Calculated properties

- gallium arsenide (GaAs), As self-interstitial (As_i), charge 0, spin 1/2, about Cs symmetry, nucleus: As with 4 Ga at 2.42 to 2.46 Å, 4.03 Å from the atom with the most spin, mean of 2 alike: HSE06 (remark: the isotropic part lacks core polarization; in a test radical the isotropic part was over 25% off the all-electron value) ⁷⁵As isotropic hyperfine coupling constant a_iso 32.6 MHz, axial component T of the As-75 hyperfine tensor (A∥ = a_iso + 2T) 3.58 MHz